Simulation summary

α-AlF3 (01-12) surface with one additional AlF3 unit on it, reaction Al(acnac)* + 2 F* → AlF2(acnac)(g) (acnac = 4-iminopent-2-en-2-olate) at the added Al atom (originally bonded to 5 F), cell area 1.92 nm² by RPBE//r2SCAN+rVV10 (remark: not checked against measurements; a state may be metastable) -> desorption energy (E_des) of the etch product 0.73 eV
(01-12) InF3 surface, reaction In(OiPr)3* → In vacancy + In(OiPr)3(g) at a top In atom (originally bonded to 6 F), cell area 1.17 nm² by r2SCAN+rVV10 (remark: not checked against measurements; a state may be metastable) -> desorption energy (E_des) of the etch product 5.09 eV
fluorinated monoclinic ZrO2(-111), with 18.0 F per nm², reaction Zr(NMe2)4* → Zr vacancy + Zr(NMe2)4(g) at a top Zr atom (originally bonded to 6 F; already out on the surface, 6.4 Å from its lattice site), in a rebuilt form of the surface, 1.33 nm² cell by RPBE//r2SCAN+rVV10 (remark: not checked against measurements; includes a rearrangement of the surface; the surface has many rebuilt forms, and lower ones may exist; the surface is metastable, as it has a lower form) -> desorption energy (E_des) of the etch product -0.81 eV
HfOF2 (amorphous), reaction Hf(py)2* + 4 F* → Hf vacancy + HfF4(py)2(g) (py = pyridine) at a top Hf atom (originally bonded to 6 F), cell area 1.39 nm² by ωB97M-V//r2SCAN+rVV10 (remark: not checked against measurements; a state may be metastable; one site of one small amorphous model) -> desorption energy (E_des) of the etch product 4.04 eV
MgCl2(10-14), reaction Mg(PF3)2* + 2 Cl* → Mg vacancy + MgCl2(PF3)2(g) at a top Mg atom (originally bonded to 5 Cl), 1.56 nm² cell by RPBE//r2SCAN+rVV10 (remark: not checked against measurements; a state may be metastable) -> desorption energy (E_des) of the etch product 1.08 eV
fluorinated (110) surface of rutile SnO2 bearing 9.3 F atoms per nm², reaction Sn(C2H5)* + 3 F* → Sn vacancy + SnF3(C2H5)(g) at a top Sn atom (originally bonded to 5 O and 1 F), cell area 1.29 nm² by r2SCAN+rVV10 (remark: not checked against measurements; a state may be metastable; sensitive to the slab's thickness) -> desorption energy (E_des) of the etch product 5.79 eV
β-ZrF4(100) with one added ZrF4 unit, reaction Zr(NH2)* + 3 F* → ZrF3(NH2)(g) at the added Zr atom (originally bonded to 6 F), cell area 1.54 nm² by RPBE//r2SCAN+rVV10 (remark: not checked against measurements) -> desorption energy (E_des) of the etch product 0.24 eV
GaF3(01-12) with one added GaF3 unit, reaction Ga(HCOO)* + 2 F* → GaF2(HCOO)(g) at the added Ga atom (originally bonded to 6 F), cell area 2.01 nm² by ωB97M-V//r2SCAN+rVV10 (remark: not checked against measurements; a state may be metastable) -> desorption energy (E_des) of the etch product 3.04 eV